First-principles data

We ran r²SCAN on Ru2Ag2O7 (Fd-3m) and found that its formation energy per atom is -0.74 eV atom⁻¹. We ran r²SCAN on MnTa4Si3 (I4/mcm) and found that its formation energy per atom is -0.61 eV atom⁻¹. We ran r²SCAN on Ir5FeTh2B2 (P4/mbm) and found that its formation energy per atom is -0.56 eV atom⁻¹. We ran vdW-DF3-opt2 on InSbO3 (R-3) and found that its formation energy per atom is -1.52 eV atom⁻¹.